Calculated properties

CdHg4Se3Te2 [Cm], neutral Hg vacancy (site 1 of 4), 30-atom cell, from the pure elements; HSE06 (remark: doubtful: it includes the strain energy of another functional's geometry); formation energy 2.65 eV
HfRhP [P31m], neutral Hf-on-Rh antisite, 27-atom cell, from the pure elements; WC (remark: doubtful: it includes the strain energy of another functional's geometry); formation energy 1.27 eV
PdAgCu<sub>4</sub>Sn<sub>2</sub> [Pm], neutral Pd antisite on the Ag site (PdAg), 32-atom cell, chemical potentials of the pure elements; PBEsol; formation energy -0.87 eV
ordered W<sub>0.5</sub>Mo<sub>0.5</sub>S<sub>0.5</sub>Te<sub>1.5</sub> [Pm], neutral Mo vacancy (VMo) (8-fold site), 24-atom cell, chemical potentials of the pure elements; PET-MAD-S 1.6 (machine-learned potential) (remark: doubtful: it includes the strain energy of another functional's geometry); formation energy 2.17 eV